Calculated properties

compound, case, theory, remark, result
electron-impact dissociative attachment of TiCl2I gas forming TiClI and Cl⁻, -, r2SCAN-D4//ωB97X-D3(BJ), not checked against measurements, thermochemical threshold energy at 0 K 1.07 eV
isolated neutral Ne–S atom pair, "lowest electronic state found, interaction energy divided by the bare nuclear Coulomb repulsion", scalar-relativistic r2SCAN, not checked against measurements, screening function (1.4 Å apart) 0.00383; screening function (1.5 Å apart) 0.00299; screening function (1.6 Å apart) 0.00244; screening function (1.8 Å apart) 0.00188; screening function (2 Å apart) 0.00102; screening function (2.2 Å apart) 0.000530